1. In5Se5Br3 (P3m1): r²SCAN+rVV10 m*_DOS,e 0.21 mₑ, minimum directional electron effective mass 0.17 mₑ, electron effective mass in the heaviest direction 0.40 mₑ, energy separation to the next conduction band at the CBM 0.65 eV, hole density-of-states effective mass 4.91 mₑ, smallest principal effective mass of holes 2.99 mₑ
2. SrZn2P2 (P-3m1): r2SCAN meta-GGA m*_DOS,e 1.24 mₑ, minimum directional electron effective mass 0.25 mₑ, electron effective mass in the heaviest direction 1.46 mₑ, energy separation to the next conduction band at the CBM 2.19 eV, hole density-of-states effective mass 0.74 mₑ, smallest principal effective mass of holes 0.30 mₑ
3. Sr3MgGe2O8 (P2_1/c, monoclinic): r2SCAN meta-GGA m*_DOS,e 0.43 mₑ, minimum directional electron effective mass 0.43 mₑ, electron effective mass in the heaviest direction 0.46 mₑ, energy separation to the next conduction band at the CBM 1.57 eV, hole density-of-states effective mass 12.17 mₑ, smallest principal effective mass of holes 3.95 mₑ
4. TlI (Cmcm): r²SCAN+rVV10 m*_DOS,e 0.56 mₑ, minimum directional electron effective mass 0.25 mₑ, electron effective mass in the heaviest direction 0.34 mₑ, energy separation to the next conduction band at the CBM 0.63 eV, hole density-of-states effective mass 1.04 mₑ, smallest principal effective mass of holes 0.34 mₑ
5. Ba3Mn2Cd4Sb6 (P-3m1, trigonal): r²SCAN+rVV10 m*_DOS,e 0.40 mₑ, minimum directional electron effective mass 0.09 mₑ, energy separation to the next conduction band at the CBM 0.02 eV, hole density-of-states effective mass 0.77 mₑ, smallest principal effective mass of holes 0.29 mₑ, maximum eigenvalue of the hole effective-mass tensor 4.24 mₑ
6. rock-salt magnesium selenide (Fm-3m, cubic): r2SCAN meta-GGA m*_DOS,e 0.658 mₑ, minimum directional electron effective mass 0.308 mₑ, electron effective mass in the heaviest direction 0.308 mₑ, energy separation to the next conduction band at the CBM 2.07 eV, hole density-of-states effective mass 3.611 mₑ, smallest principal effective mass of holes 0.826 mₑ
7. silver aluminum disulfide (AgAlS2) (P-4m2, tetragonal): r2SCAN meta-GGA m*_DOS,e 0.25 mₑ, minimum directional electron effective mass 0.24 mₑ, electron effective mass in the heaviest direction 0.30 mₑ, energy separation to the next conduction band at the CBM 1.29 eV, hole density-of-states effective mass 3.41 mₑ, smallest principal effective mass of holes 1.28 mₑ
8. MgGa2SiN4 (Pmn2_1, orthorhombic): r2SCAN meta-GGA m*_DOS,e 0.28 mₑ, minimum directional electron effective mass 0.27 mₑ, electron effective mass in the heaviest direction 0.29 mₑ, energy separation to the next conduction band at the CBM 2.14 eV, hole density-of-states effective mass 1.24 mₑ, smallest principal effective mass of holes 0.96 mₑ
9. bismuth nickel manganese oxide (Bi2NiMnO6) (R3, rhombohedral): r²SCAN+U m*_DOS,e 0.88 mₑ, minimum CB to CB+1 separation ΔE_min around the CBM 1.32 eV, minimum directional electron effective mass 0.69 mₑ, electron effective mass in the heaviest direction 0.72 mₑ, energy separation to the next conduction band at the CBM 1.50 eV, hole density-of-states effective mass 4.93 mₑ
10. SrHfSeS2 (Pnma, orthorhombic): r²SCAN+rVV10 m*_DOS,e 0.64 mₑ, minimum directional electron effective mass 0.25 mₑ, electron effective mass in the heaviest direction 1.44 mₑ, energy separation to the next conduction band at the CBM 0.31 eV, hole density-of-states effective mass 0.74 mₑ, smallest principal effective mass of holes 0.29 mₑ
11. PbSnS2 (R3m): r²SCAN+rVV10 m*_DOS,e 0.57 mₑ, minimum directional electron effective mass 0.15 mₑ, electron effective mass in the heaviest direction 0.21 mₑ, energy separation to the next conduction band at the CBM 1.42 eV, hole density-of-states effective mass 0.31 mₑ, smallest principal effective mass of holes 0.12 mₑ
12. AgZn2GaTe4 (P-42m): r²SCAN+rVV10 m*_DOS,e 0.19 mₑ, minimum directional electron effective mass 0.19 mₑ, electron effective mass in the heaviest direction 0.20 mₑ, energy separation to the next conduction band at the CBM 1.21 eV, hole density-of-states effective mass 0.55 mₑ, smallest principal effective mass of holes 0.40 mₑ
13. BaCd2As2 (P6_3/mmc, hexagonal): r²SCAN+rVV10 m*_DOS,e 0.13 mₑ, minimum directional electron effective mass 0.11 mₑ, electron effective mass in the heaviest direction 0.14 mₑ, energy separation to the next conduction band at the CBM 0.04 eV, hole density-of-states effective mass 0.32 mₑ, smallest principal effective mass of holes 0.06 mₑ
14. alpha-lithium gallium oxide (R-3m, rhombohedral): r2SCAN meta-GGA m*_DOS,e 0.43 mₑ, minimum directional electron effective mass 0.38 mₑ, electron effective mass in the heaviest direction 0.58 mₑ, energy separation to the next conduction band at the CBM 3.00 eV, hole density-of-states effective mass 10.68 mₑ, smallest principal effective mass of holes 1.33 mₑ
15. demicheleite-(Br) (BiSBr) (Pnma): r2SCAN meta-GGA m*_DOS,e 1.37 mₑ, smallest principal electron effective mass from r2SCAN 0.28 mₑ, electron effective mass in the heaviest direction 1.21 mₑ, energy separation to the next conduction band at the CBM 0.34 eV, hole density-of-states effective mass 2.52 mₑ, smallest principal effective mass of holes 1.01 mₑ
16. NaGe2N3 (Cmc2_1, orthorhombic): r2SCAN meta-GGA m*_DOS,e 0.28 mₑ, minimum directional electron effective mass 0.26 mₑ, electron effective mass in the heaviest direction 0.31 mₑ, energy separation to the next conduction band at the CBM 1.98 eV, hole density-of-states effective mass 8.09 mₑ, smallest principal effective mass of holes 1.69 mₑ
17. bismuth orthoniobate (BiNbO4) (I4_1/a, tetragonal): r2SCAN meta-GGA m*_DOS,e 5.06 mₑ, minimum directional electron effective mass 0.84 mₑ, electron effective mass in the heaviest direction 10.41 mₑ, energy separation to the next conduction band at the CBM 0.51 eV, hole density-of-states effective mass 4.63 mₑ, smallest principal effective mass of holes 1.11 mₑ
18. BiTe2Br4 (P-1, triclinic): r²SCAN+rVV10 m*_DOS,e 2.58 mₑ, minimum directional electron effective mass 1.13 mₑ, electron effective mass in the heaviest direction 21.12 mₑ, energy separation to the next conduction band at the CBM 1.13 eV, hole density-of-states effective mass 6.84 mₑ, smallest principal effective mass of holes 2.53 mₑ
19. RbSn2IBr4 (I4/mcm, tetragonal): r²SCAN+rVV10 m*_DOS,e 0.96 mₑ, minimum directional electron effective mass 0.18 mₑ, energy separation to the next conduction band at the CBM 0.97 eV, hole density-of-states effective mass 3.28 mₑ, smallest principal effective mass of holes 1.18 mₑ, maximum eigenvalue of the hole effective-mass tensor 2.31 mₑ
20. Tl3I2Br (Cmmm, orthorhombic): r²SCAN+rVV10 m*_DOS,e 0.37 mₑ, minimum directional electron effective mass 0.30 mₑ, electron effective mass in the heaviest direction 0.42 mₑ, energy separation to the next conduction band at the CBM 0.76 eV, hole density-of-states effective mass 1.16 mₑ, smallest principal effective mass of holes 0.24 mₑ
21. MgZn2As2 (P-3m1, trigonal): r²SCAN+rVV10 m*_DOS,e 0.69 mₑ, minimum directional electron effective mass 0.18 mₑ, electron effective mass in the heaviest direction 0.20 mₑ, energy separation to the next conduction band at the CBM 1.44 eV, hole density-of-states effective mass 1.40 mₑ, smallest principal effective mass of holes 0.65 mₑ
22. KAg3S2 (P-3m1, trigonal): r²SCAN+rVV10 m*_DOS,e 0.60 mₑ, minimum directional electron effective mass 0.33 mₑ, electron effective mass in the heaviest direction 0.43 mₑ, energy separation to the next conduction band at the CBM 0.97 eV, hole density-of-states effective mass 1.23 mₑ, smallest principal effective mass of holes 0.57 mₑ
23. NaAgWSe4 (I222, orthorhombic): r2SCAN meta-GGA m*_DOS,e 0.88 mₑ, minimum directional electron effective mass 0.74 mₑ, electron effective mass in the heaviest direction 1.24 mₑ, energy separation to the next conduction band at the CBM 0.40 eV, hole density-of-states effective mass (r2SCAN) 1.60 mₑ, smallest principal effective mass of holes 0.72 mₑ
24. NbSBr (R3m, rhombohedral): r²SCAN+D4 m*_DOS,e 2.99 mₑ, minimum CB to CB+1 separation ΔE_min around the CBM 0.45 eV, minimum directional electron effective mass 0.62 mₑ, electron effective mass in the heaviest direction 1.14 mₑ, energy separation to the next conduction band at the CBM 0.80 eV, hole density-of-states effective mass 0.91 mₑ